First-principles data

mTASK predicts that the GeSi5(010) surface [P2/c] (10.9-Å-thick slab passivated with hydrogen) (remark: doubtful: the cell's symmetry or starting geometry may have kept it from a lower structure) has an E_vac − E_VBM of 5.07 eV. PBEsol predicts that Pd substituting for Pt in MnCo3PtNi3 [Pmm2] (1 in 4) has a substitution energy of 0.45 eV.